First-principles data

r²SCAN+rVV10 gives the reaction O-H* + MoO2Cl2 → O-MoO2Cl* + HCl at a full inhibitor layer of hexamethyldisilazane (bound by SiMe3(NHSiMe3) + H* → SiC3H9* + SiC3H11N; 2.8 per nm²), less one molecule per cell, on amorphous SiO2 with 4.1 OH/nm² (1.45 nm² supercell) (remark: one patch of a glass that a learned potential made; the slab has a lower form) a reacting H-Cl distance at the transition state of 1.51 Å, a reacting Mo-O distance at the transition state of 2.05 Å, a reacting O-H distance at the transition state of 1.27 Å and a reacting Mo-Cl distance at the transition state of 2.78 Å.